trigonal NbW4CN4 (space group P3m1); DFT (LDA); average DOS within approximately ±0.4 eV of the Fermi level 0.387 states/eV per atom
LaAuZn2Si (space group C2); DFT-PBEsol; average DOS within approximately ±0.4 eV of the Fermi level 0.371 states/eV per atom
Fe2Pd9Bi (space group P4/mmm), Ag substituting for Pd (site 4 of 4), 1 in 18; DFT-r2SCAN; average DOS within approximately ±0.4 eV of the Fermi level 0.632 states/eV per atom; spin polarization near EF -44.18 %; net spin magnetic moment per cell 18.1 μ_B; highest spin magnetic moment among all atomic sites 3.648 μ_B
monoclinic Sc6Zn6SnSi2 (space group C2/m); WC; average DOS within approximately ±0.4 eV of the Fermi level 0.696 states/eV per atom
trigonal In3PSb2 (space group P-3m1); WC; average DOS within approximately ±0.4 eV of the Fermi level 0.497 states/eV per atom
tetragonal IrAl5 (space group I4/mcm), neutral native Al interstitial (Al(i)), calculated in a cell of 24 atoms; r²SCAN-L; average DOS within approximately ±0.4 eV of the Fermi level 0.228 states/eV per atom
Zr3C2Sn (space group P63/mmc); DFT-PBEsol; average DOS within approximately ±0.4 eV of the Fermi level 0.267 states/eV per atom
Hf2Nb4C3 (space group C2/m); DFT-PBEsol; average DOS within approximately ±0.4 eV of the Fermi level 0.472 states/eV per atom; Hill shear modulus 103.7 GPa; aggregate Young's modulus Y (VRH) 265.6 GPa; maximum zone-centre phonon frequency ω_max of the modelled cell 668.1 cm-1; formation energy referenced to the P-3m1 phases of Nb2C and Hf2C -7.178 meV per atom; Poisson's ratio (Voigt–Reuss–Hill average) 0.281